1. LaPdSb [F-43m, No. 216], element: Pd: r2SCAN, harmonic lowest zone-centre optical mode frequency calculated with r2SCAN (negative if imaginary) 102 cm⁻¹, highest zone-centre mode frequency from r²SCAN, neglecting LO–TO splitting 143 cm⁻¹, min. cell-doubling phonon freq. (r2SCAN, imaginary as negative) 63 cm⁻¹, r2SCAN imaginary soft-mode frequency (most negative value, 0 if none) 0 cm⁻¹, maximum phonon frequency (r2SCAN) 155 cm⁻¹, r²SCAN mean phonon frequency 104 cm⁻¹
2. BiSeI (bismuth selenoiodide) [Pnma, No. 62]: r2SCAN+rVV10 calculated Kane parameter Ep for the transition across the lowest direct bandgap 0.91 eV, calculated absorption onset relative to the band gap 0.07 eV
3. CaMgAg [Pnma, No. 62]: PBEsol ρ 3.95 g/cm3, N(EF) 0.53 per eV per atom
4. In3P2SI [Pmn2_1, No. 31]: r2SCAN+rVV10 net magnetic moment μ 0.00 μ_B/atom
5. SrRu2P2 [I4/mmm]: PBEsol phonon-limited resistivity along the most conductive direction at room temperature 21.29 micro-ohm cm, ratio of the resistivity along the least conductive direction to that along the most conductive 1.20, line resistivity at 8 nm linewidth and 300 K (square cross-section) 40.2 micro-ohm cm
6. Te3O5F2 [P2_1, No. 4]: r2SCAN+rVV10 static dielectric constant ε0 18.9
7. CsTlO2 [C2/c]: r2SCAN, of the electrons alone, at long wavelengths refractive index 1.886, optical anisotropy Δn 0.336
8. KAuMoO4 [Cmcm, No. 63]: r2SCAN+rVV10 net magnetic moment μ 0.00 μ_B/atom
9. Sc2CuBe3 [R-3m]: r2SCAN net magnetic moment μ 0.00 μ_B/atom
10. LiSc3O [Pm-3m]: r2SCAN largest site-resolved magnetic moment 0.14 Bohr magnetons, μ0M 0.14 T, spin polarization ratio at the Fermi energy (absolute value) 46 %, energy of the lowest non-ferromagnetic order relative to the ferromagnetic state 5 meV per magnetic atom
11. BeThN2 [Pnnm, No. 58]: the learned potential PET-MAD, at its own relaxed structure and not DFT's equilibrium volume predicted by a machine-learned interatomic potential 14.88 A^3/atom, formation energy (MLIP relaxation, no DFT) -1.459 eV/atom, ML-predicted energy above hull at the ML-relaxed geometry 134 meV/atom
12. Mg2BiI [R-3m, No. 166]: r2SCAN+rVV10 electron DOS mass 1.26 m0, lightest principal electron mass 0.28 m0, effective electron mass mn* in the direction of largest mass 0.66 m0, energy of the next band above the CBM at the same k-point, relative to the CBM 0.46 eV, m*_DOS,h 2.03 m0, minimum eigenvalue of the hole effective-mass tensor 0.49 m0
13. tetradymite Bi2Te2S: r2SCAN+D3 E_f -0.34 eV/atom
14. AcZn3N3 [P63/m]: DD-RSH-CAM with spin-orbit coupling calculated Eg 1.78 eV
15. Li3Sn [R-3m, No. 166]: r2SCAN integrated solar absorptance A_sol of an optically flat surface 53 %, LSPR quality factor −ε′/ε″ (λ = 800 nm) 0.00, spectral reflectance at 800 nm 44 %, visible light transmission (VLT) at 10 nm film thickness 45 %, reflectance difference between polarizations at 800 nm 13 points, ratio of the two largest principal plasma energies (smaller/larger) 1
16. RbCd3V3O11 [P21/c]: r2SCAN conduction-band effective mass 13.13 m0